First-principles data

DFT (PBEsol) predicts that Al5 Co1 Ni2 Rh2 (100) (C2/m, #12) (5.9 Å thick film) has a density of states within about 0.2 eV of the Fermi level of 0.306 states/eV per atom. DFT (r2SCAN) predicts that Co2 Ni2 Pt1 (R3m, #160) has a density of states within about 0.2 eV of the Fermi level of 0.881 states/eV per atom, a spin polarisation near the Fermi level of -68.61 % and a largest spin moment on one atom of 2.004 μB. PBE+D3(BJ) predicts that a 2D slab of Se4 Sn1 Ti1 (P2/m, #10) (thickness of 2 layers) has a density of states within about 0.2 eV of the Fermi level of 0.225 states/eV per atom. DFT-LDA predicts that the (010) surface of WMo2 (Fmmm) (11.1 Å film) has a density of states within about 0.2 eV of the Fermi level of 0.778 states/eV per atom. BLYP predicts that fcc In (110) (11.8 Å thick film) (remark: doubtful) has a density of states within about 0.2 eV of the Fermi level of 0.730 states/eV per atom. DFT (r2SCAN) predicts that CoPdNiSi6 (Imm2) has a density of states within about 0.2 eV of the Fermi level of 0.139 states/eV per atom. DFT-LDA predicts that Cu1 Ir1 (11-20) (P-6m2, #187) (6.6 Å thick film) has a density of states within about 0.2 eV of the Fermi level of 1.256 states/eV per atom. DFT (PBE) predicts that the (10-10) surface of Co2NiSi6 (P-3m1) (13.1 Å film) has a density of states within about 0.2 eV of the Fermi level of 0.367 states/eV per atom. DFT-LDA gives Co3 O6 Pd2 Pt1 (100) (C2/m, #12) (19.0 Å thick film) a density of states within about 0.2 eV of the Fermi level of 0.356 states/eV per atom. DFT (PBE) predicts that Mo4 W3 (C2/m, #12) has a density of states within about 0.2 eV of the Fermi level of 0.557 states/eV per atom. DFT (r2SCAN) gives Hf1 O4 W1 (100) (Cmmm, #65) (10.1 Å thick film) a density of states within about 0.2 eV of the Fermi level of 0.453 states/eV per atom. AM05 predicts that Li3N-type Na3N (remark: doubtful) has a density of states within about 0.2 eV of the Fermi level of 0.104 states/eV per atom. AM05 gives tetragonal WSi2 (001) (I4/mmm, #139) (15.7 Å thick film) a density of states within about 0.2 eV of the Fermi level of 0.358 states/eV per atom. vdW-DF2 predicts that Ni2B (I4/mcm) has a density of states within about 0.2 eV of the Fermi level of 0.601 states/eV per atom. DFT (PBEsol) predicts that Hf1 N3 Zr2 (001) (Immm, #71) (4.8 Å thick film) has a density of states within about 0.2 eV of the Fermi level of 0.635 states/eV per atom. DFT (r2SCAN) gives As1 Ga2 N1 (Pmn21, #31) a density of states within about 0.2 eV of the Fermi level of 0.022 states/eV per atom. DFT (PBEsol) predicts that a film, in (100) orientation, of Bi1 In1 (thickness ~12 Å, P replacing the outermost Bi atoms) (remark: doubtful) has a density of states within about 0.2 eV of the Fermi level of 0.272 states/eV per atom. DFT (PBE) gives Ir1 Rh1 (110) (Pmmm, #47) (8.9 Å thick film) a density of states within about 0.2 eV of the Fermi level of 1.393 states/eV per atom. DFT (PBE) predicts that In3 Ni1 Pd1 (11-20) (P3m1, #156) (6.7 Å thick film) has a density of states within about 0.2 eV of the Fermi level of 0.478 states/eV per atom. DFT (r2SCAN) predicts that TiP-type HfAs (P63/mmc, #194) has a density of states within about 0.2 eV of the Fermi level of 0.271 states/eV per atom. DFT (PBEsol) gives ordered W0.5Mo0.5Si2 (100) (C2/m, #12) (7.8 Å thick film) a density of states within about 0.2 eV of the Fermi level of 0.556 states/eV per atom. DFT (PBE) predicts that Heusler NbRu2Al (110) (8.7 Å thick film) has a density of states within about 0.2 eV of the Fermi level of 0.585 states/eV per atom. WC predicts that the (001) surface of Ti (Fm-3m) (12.3 Å film) has a density of states within about 0.2 eV of the Fermi level of 2.090 states/eV per atom. DFT (PBE) gives Al2 Ga1 (C2/m, #12) a density of states within about 0.2 eV of the Fermi level of 0.396 states/eV per atom.